Computed values

With GGA-PBE, we obtain for TiVO3 (space group R-3) (-1% biaxial strain in the (0001) plane) (remark: not the ground state) a maximum local spin moment of 1.398 Bohr magnetons, a strain energy of 2.094 meV/atom and a ⟨σ∥⟩ (tension positive) of -3.051 GPa. With SevenNet-0 (machine-learned potential), we obtain for Mg6ZnSn (space group P4/mmm, #123) a lowest zone-center optical phonon frequency (negative if imaginary) of 55.60 cm-1. Calculations on Li3BiTe3 (space group R3c, #161) with GGA-PBEsol yield a ΔEf of -0.65 eV per atom. Calculations on HfSiC2 (space group R3m, #160) with PET-OMat-S (machine-learned potential) (remark: without LO-TO splitting) yield an ω_max(Γ) of 763 cm-1. Calculations on Co3Ni2Si10 (space group C2/m, #12) ([100]–[010] shear strain: +6.75%) with r²SCAN yield a N(E) within ~0.4 eV of EF of 0.195 states/eV per atom, a strain energy of 10.72 meV/atom and a shear stress of 4.254 GPa. Calculations on ErGdAg2Bi (space group P42/mnm, #136) with PBE+U yield a volume of 25.3 Å³ per atom. With r²SCAN, we obtain for defect chalcopyrite ZnIn2Se4 a ΔEf of -0.75 eV per atom. With GW (G0W0 from PBE), we obtain for BaMgC2O6 (space group R-3m, #166) (input symmetry: R32, No. 155) a calculated energy band gap of 6.99 eV.